At the r²SCAN+rVV10//rev-vdW-DF2 level, the reaction Ir(MeCp)(chd)* → Ir(cyclo[C(CH2)CHCHCHCH])(chd)* + H* on Ir(100) (chd: 1,3-cyclohexadiene) (remark: the same calculation in rev-vdW-DF2 missed its lab check; an adsorbate's ring lies on the surface, and has nearly left its metal) shows a transition-state energy relative to the adsorbed reactant of 0.74 eV.
At the LDA level, ZrO2 (polar orthorhombic, No. 29) doped with La and Ta on 6.25% and 6.25% of the cation sites respectively ((001) film at 0% biaxial strain, one quasi-random Zr28La2Ta2O64 cell, uniform polarization reversal with oxygen crossing the cation planes, through Pbcm) (remark: not checked against measurements) shows a polarization reversal barrier of 124.9 meV per formula unit, a ΔE between final and initial polarization states, E_final − E_initial, with dopants kept on their original sites of -0.7 meV per formula unit and a spontaneous polarization P_s (half the switched charge along c) of 67.7 μC/cm2.
At the ωB97M-V/SMD//B3LYP-D4 level, the fourth transition state in the aqueous cleavage of the Si-O bond of SiF3-OSi(OH)3 (a cluster model of SiO2) by water (helped by acetic acid) (3 further explicit waters, etchant at 1 mol/L, associative path; at this point: Si-O breaks) shows a Wiberg bond index (WBI) for the Si-O bond to the departing group of 0.05, an IAO partial charge of the central Si of 2.03 e and a q_IAO(leaving O) of -0.91 e.
At the RPBE on r²SCAN+rVV10 geometries level, a RuAl(110)/Pca2_1-Hf0.5Zr0.5O2(001)/RuAl(110) heterostructure under short-circuit boundary conditions (8 cation planes thick, ordered alloy, CsCl-type RuAl strained to fit the film, abrupt single-domain model, polarization counted from cubic fluorite, with 1/2 O removed and 1/2 N added for each outermost cation at its top interface, polarized away from the top interface) (remark: not checked against measurements) shows a top-interface n-type SBH change from its stoichiometric value of 0.00 eV.
According to r²SCAN+rVV10//rev-vdW-DF2, Si2H6* → SiH3SiH2* + H* on Cl-precovered, Si-terminated NbSi2(10-12) (9.1 Cl/nm²) (1.53 nm² cell) (remark: the same calculation in rev-vdW-DF2 missed its lab check on clean surfaces' barriers; the surface itself rearranges; the layer rearranges into a lower form than its reference; an adsorbed state may be short-lived; it may split as it lands; the layer has a lower arrangement that the search missed; counts from the reactant's rearranged layer; the top may be too high, as its layer is in a higher form than the reactant's; the search may have missed a lower arrangement of the layer; may include a further rebuilding of the surface; the barrier may be far too high, as the top wasn't joined to the reactant; getting through the layer probably has a higher barrier; no saddle, as the path falls straight to the products) has an E_a along the proposed path (from the adsorbed reactant) of 1.04 eV.
At the LDA level, Pca2₁ ZrO2 ((011) film at 0% biaxial strain, uniform polarization reversal with oxygen crossing the cation planes, through Pbcm) (remark: the same calculation in r2SCAN+rVV10 missed its lab check; real films switch at far lower fields) shows a forward intrinsic coercive field (maximum-slope estimate from the switching path) of 15.0 MV/cm and an intrinsic coercive field for backward switching, from the steepest slope of the energy path of 15.0 MV/cm.
At the r²SCAN molecular dynamics level, the recoil ejection of Hf(OH) from the surface of a-HfO2 with an areal OH density of 6.7 nm⁻² (kick along the outward normal to the group Hf(OH) as a whole, which has 5 Hf-O bonds to the surface and whose Hf lies 3.64 Å below the highest atom, 1.19 nm² cell at 0 K, one trajectory after a recoil of 21.96 eV, the departing fragment being the kicked atoms with any ligands that hung on them, less any that have broken away) (remark: may be off, as the trajectory didn't conserve energy well; a learned potential made the glass) shows a m_sph of the departing fragment at t = 259.5 fs of 0.00 Bohr magnetons.
At the TASK on r²SCAN geometries level, the F-43m GaSb host with silicon incorporated at 1.56% of the antimony lattice positions (2.7×10²⁰ cm⁻³) (periodic array of neutral dopants, at the undoped r2SCAN+rVV10 lattice, no spin-orbit coupling) (remark: not checked against measurements) shows a free holes per dopant of 1.
According to binary-encounter-Bethe (BEB) theory on Hartree-Fock orbitals with an ωB97M-V threshold, gaseous Ni(allyl)2 (name: bis(allyl)nickel) (remark: not checked against measurements) has a total cross section for ionization by electron impact at 8 eV of 0.0562 Å², a total cross section for ionization by electron impact at 10 eV of 0.634 Å² and a total cross section for ionization by electron impact at 12 eV of 1.47 Å².
At the r²SCAN+rVV10 level, the band of the Mo-O stretch of O bonded to Mo (one mode per cell) at the reacting site after the step MoO2Cl2 → MoO2Cl* + Cl* on bare rutile SnO2(110) (1.3 nm² cell) (remark: the product may have lower forms) shows an average bond length for the stretching mode of 1.663 Å and a Cartesian IFC between the bonded atoms in the bond direction of 53.4 eV/Å².
According to rev-vdW-DF2, a single Nb adatom on α-cristobalite SiO2(101) with 2.4 OSiMe3 and 2.4 OH per nm² (unreacted with the surface) (remark: the same calculation in r2SCAN+rVV10 missed its lab check; an atom lies within the surface; rests on an intact structure that is metastable against reacting with the surface; the program warned about an electronic state) has an E_b = E_slab + E_atom − E_slab+atom of 1.00 eV.
According to r2SCAN, an O atom (bonded to 3 Ga; 3.21 Å from the defect) at an O vacancy (charge +2; the missing O was bonded to 3 Ga; nearest metals Ga at 2.1 Å, Ga at 2.2 Å, Ga at 3.0 Å, Ga at 3.1 Å and Ga at 3.3 Å) in amorphous form of Ga2O3 (remark: such values missed their lab check; a learned potential made the glass) has a C_Q(¹⁷O) of 5.90 MHz and an EFG asymmetry parameter η of 0.49.